Calculated properties

r2SCAN, for the best-conducting or the mean polarisation run on Sc3Sb2Se (space group #12) (remark: above a zero of ε1 at 0.92 eV that is too damped to count) finished: energy of the lowest plasmon for the best-conducting or the mean polarisation = 16.33 eV
r2SCAN, for the best-conducting or the mean polarisation run on ZrNbC2 (space group R-3m) (remark: above a zero of ε1 at 1.71 eV that is too damped to count) finished: energy of the lowest plasmon for the best-conducting or the mean polarisation = 17.10 eV
r2SCAN, for the best-conducting or the mean polarisation run on Ti4Mn3Pt (space group #47) (remark: above a zero of ε1 at 0.88 eV that is too damped to count) finished: energy of the lowest plasmon for the best-conducting or the mean polarisation = 14.90 eV
r2SCAN, for the best-conducting or the mean polarisation run on Ta2C (space group Pbcn) (remark: above a zero of ε1 at 0.86 eV that is too damped to count) finished: energy of the lowest plasmon for the best-conducting or the mean polarisation = 22.47 eV